Computed values

PET-OMat, harmonic, on a structure that the potential relaxed and DFT didn't run on Cu2O5Ru [#10] finished: wavenumber of the lowest-lying q = 0 optical phonon computed with an ML potential (negative for an unstable mode) = 80 cm-1, ML-potential frequency of the top Gamma-point phonon excluding the LO shift = 712 cm-1, lowest phonon frequency at cell-doubling wavevectors from a machine-learning potential (negative if imaginary) = 35 cm-1, most negative phonon frequency (MLIP, 0 if no imaginary modes) = 0 cm-1, highest phonon wavenumber calculated with a machine-learning force field = 720 cm-1, ⟨ωph⟩ (ML potential) = 336 cm-1
PET-MAD, harmonic, on a structure that the potential relaxed and DFT didn't run on GaNbWO6 [P-1] finished: wavenumber of the lowest-lying q = 0 optical phonon computed with an ML potential (negative for an unstable mode) = 58 cm-1, ML-potential frequency of the top Gamma-point phonon excluding the LO shift = 846 cm-1, lowest phonon frequency at cell-doubling wavevectors from a machine-learning potential (negative if imaginary) = 43 cm-1, most negative phonon frequency (MLIP, 0 if no imaginary modes) = 0 cm-1, highest phonon wavenumber calculated with a machine-learning force field = 847 cm-1, ⟨ωph⟩ (ML potential) = 377 cm-1
PET-MAD, harmonic, on a structure that the potential relaxed and DFT didn't run on Al3O5Zn [#14] finished: wavenumber of the lowest-lying q = 0 optical phonon computed with an ML potential (negative for an unstable mode) = 59 cm-1, ML-potential frequency of the top Gamma-point phonon excluding the LO shift = 879 cm-1, lowest phonon frequency at cell-doubling wavevectors from a machine-learning potential (negative if imaginary) = 28 cm-1, most negative phonon frequency (MLIP, 0 if no imaginary modes) = 0 cm-1, highest phonon wavenumber calculated with a machine-learning force field = 879 cm-1, ⟨ωph⟩ (ML potential) = 449 cm-1
PET-MAD, harmonic, on a structure that the potential relaxed and DFT didn't run on AuCoCuSe3 [#156] finished: wavenumber of the lowest-lying q = 0 optical phonon computed with an ML potential (negative for an unstable mode) = 44 cm-1, ML-potential frequency of the top Gamma-point phonon excluding the LO shift = 294 cm-1, lowest phonon frequency at cell-doubling wavevectors from a machine-learning potential (negative if imaginary) = 20 cm-1, most negative phonon frequency (MLIP, 0 if no imaginary modes) = 0 cm-1, highest phonon wavenumber calculated with a machine-learning force field = 294 cm-1, ⟨ωph⟩ (ML potential) = 169 cm-1
PET-OMat, harmonic, on a structure that the potential relaxed and DFT didn't run on CaMnO4Se [#5] finished: wavenumber of the lowest-lying q = 0 optical phonon computed with an ML potential (negative for an unstable mode) = 35 cm-1, ML-potential frequency of the top Gamma-point phonon excluding the LO shift = 801 cm-1, lowest phonon frequency at cell-doubling wavevectors from a machine-learning potential (negative if imaginary) = 19 cm-1, most negative phonon frequency (MLIP, 0 if no imaginary modes) = 0 cm-1, highest phonon wavenumber calculated with a machine-learning force field = 816 cm-1, ⟨ωph⟩ (ML potential) = 307 cm-1
PET-MAD, harmonic, on a structure that the potential relaxed and DFT didn't run on MoSi3 [Pmma] finished: wavenumber of the lowest-lying q = 0 optical phonon computed with an ML potential (negative for an unstable mode) = 53 cm-1, ML-potential frequency of the top Gamma-point phonon excluding the LO shift = 516 cm-1, lowest phonon frequency at cell-doubling wavevectors from a machine-learning potential (negative if imaginary) = 18 cm-1, most negative phonon frequency (MLIP, 0 if no imaginary modes) = 0 cm-1, highest phonon wavenumber calculated with a machine-learning force field = 516 cm-1, ⟨ωph⟩ (ML potential) = 292 cm-1
PET-MAD, harmonic, on a structure that the potential relaxed and DFT didn't run on ordered Ba0.5Sr0.5HfN2 [#11] finished: wavenumber of the lowest-lying q = 0 optical phonon computed with an ML potential (negative for an unstable mode) = 78 cm-1, ML-potential frequency of the top Gamma-point phonon excluding the LO shift = 719 cm-1, lowest phonon frequency at cell-doubling wavevectors from a machine-learning potential (negative if imaginary) = 47 cm-1, most negative phonon frequency (MLIP, 0 if no imaginary modes) = 0 cm-1, highest phonon wavenumber calculated with a machine-learning force field = 733 cm-1, ⟨ωph⟩ (ML potential) = 287 cm-1
PET-MAD, harmonic, on a structure that the potential relaxed and DFT didn't run on YGaO2 [P3m1] finished: wavenumber of the lowest-lying q = 0 optical phonon computed with an ML potential (negative for an unstable mode) = 11 cm-1, ML-potential frequency of the top Gamma-point phonon excluding the LO shift = 752 cm-1, lowest phonon frequency at cell-doubling wavevectors from a machine-learning potential (negative if imaginary) = -76 cm-1, most negative phonon frequency (MLIP, 0 if no imaginary modes) = -76 cm-1, highest phonon wavenumber calculated with a machine-learning force field = 752 cm-1
PET-MAD, harmonic, on a structure that the potential relaxed and DFT didn't run on Bi3CaMg5 [#164] finished: wavenumber of the lowest-lying q = 0 optical phonon computed with an ML potential (negative for an unstable mode) = 6 cm-1, ML-potential frequency of the top Gamma-point phonon excluding the LO shift = 299 cm-1, lowest phonon frequency at cell-doubling wavevectors from a machine-learning potential (negative if imaginary) = 3 cm-1, most negative phonon frequency (MLIP, 0 if no imaginary modes) = 0 cm-1, highest phonon wavenumber calculated with a machine-learning force field = 317 cm-1, ⟨ωph⟩ (ML potential) = 143 cm-1
PET-MAD, harmonic, on a structure that the potential relaxed and DFT didn't run on AsInSe3 [#62] finished: wavenumber of the lowest-lying q = 0 optical phonon computed with an ML potential (negative for an unstable mode) = 12 cm-1, ML-potential frequency of the top Gamma-point phonon excluding the LO shift = 261 cm-1, lowest phonon frequency at cell-doubling wavevectors from a machine-learning potential (negative if imaginary) = 10 cm-1, highest phonon wavenumber calculated with a machine-learning force field = 261 cm-1
PET-MAD, harmonic, on a structure that the potential relaxed and DFT didn't run on PdSnGe [Pmn21] finished: wavenumber of the lowest-lying q = 0 optical phonon computed with an ML potential (negative for an unstable mode) = 56 cm-1, ML-potential frequency of the top Gamma-point phonon excluding the LO shift = 218 cm-1, lowest phonon frequency at cell-doubling wavevectors from a machine-learning potential (negative if imaginary) = 29 cm-1, most negative phonon frequency (MLIP, 0 if no imaginary modes) = 0 cm-1, highest phonon wavenumber calculated with a machine-learning force field = 218 cm-1, ⟨ωph⟩ (ML potential) = 126 cm-1
PET-OMat, harmonic, on a structure that the potential relaxed and DFT didn't run on Cr2IrSe5 [#11] finished: wavenumber of the lowest-lying q = 0 optical phonon computed with an ML potential (negative for an unstable mode) = 12 cm-1, ML-potential frequency of the top Gamma-point phonon excluding the LO shift = 276 cm-1, lowest phonon frequency at cell-doubling wavevectors from a machine-learning potential (negative if imaginary) = 5 cm-1, most negative phonon frequency (MLIP, 0 if no imaginary modes) = 0 cm-1, highest phonon wavenumber calculated with a machine-learning force field = 276 cm-1, ⟨ωph⟩ (ML potential) = 165 cm-1
PET-MAD, harmonic, on a structure that the potential relaxed and DFT didn't run on Al2C [#14] finished: wavenumber of the lowest-lying q = 0 optical phonon computed with an ML potential (negative for an unstable mode) = 33 cm-1, ML-potential frequency of the top Gamma-point phonon excluding the LO shift = 876 cm-1, lowest phonon frequency at cell-doubling wavevectors from a machine-learning potential (negative if imaginary) = -23 cm-1, most negative phonon frequency (MLIP, 0 if no imaginary modes) = -23 cm-1, highest phonon wavenumber calculated with a machine-learning force field = 876 cm-1
PET-MAD, harmonic, on a structure that the potential relaxed and DFT didn't run on InNi3P5 [#31] finished: wavenumber of the lowest-lying q = 0 optical phonon computed with an ML potential (negative for an unstable mode) = 6 cm-1, ML-potential frequency of the top Gamma-point phonon excluding the LO shift = 454 cm-1, lowest phonon frequency at cell-doubling wavevectors from a machine-learning potential (negative if imaginary) = -4 cm-1, highest phonon wavenumber calculated with a machine-learning force field = 461 cm-1
PET-OMat, harmonic, on a structure that the potential relaxed and DFT didn't run on In2MoO5 [#15] finished: wavenumber of the lowest-lying q = 0 optical phonon computed with an ML potential (negative for an unstable mode) = 93 cm-1, ML-potential frequency of the top Gamma-point phonon excluding the LO shift = 677 cm-1, lowest phonon frequency at cell-doubling wavevectors from a machine-learning potential (negative if imaginary) = 45 cm-1, most negative phonon frequency (MLIP, 0 if no imaginary modes) = 0 cm-1, highest phonon wavenumber calculated with a machine-learning force field = 694 cm-1, ⟨ωph⟩ (ML potential) = 325 cm-1
PET-OMat, harmonic, on a structure that the potential relaxed and DFT didn't run on HfO5V2 [#63] finished: wavenumber of the lowest-lying q = 0 optical phonon computed with an ML potential (negative for an unstable mode) = 85 cm-1, ML-potential frequency of the top Gamma-point phonon excluding the LO shift = 722 cm-1, lowest phonon frequency at cell-doubling wavevectors from a machine-learning potential (negative if imaginary) = 54 cm-1, most negative phonon frequency (MLIP, 0 if no imaginary modes) = 0 cm-1, highest phonon wavenumber calculated with a machine-learning force field = 770 cm-1, ⟨ωph⟩ (ML potential) = 355 cm-1